Computed values

crystal, space group, method, result
ScMn2Si2, I4/mmm, PBEsol, ρ 4.964 g cm⁻³; mean distance to the closest neighbouring atom 2.426 Å; lattice constant a 3.727 Å; c-axis lattice parameter 10.16 Å; mean distance between the scandium site and the 16 closest atoms 3.018 Å
MoRh6Sn, P4/mmm, r2SCAN+SOC, formation energy per atom -0.3 eV/atom
Cd3Zn2Se3STe, No. 8, PBEsol, bulk modulus 54 GPa
Ir2CuSn, No. 225, HSE06, calculated energy band gap 0.0 eV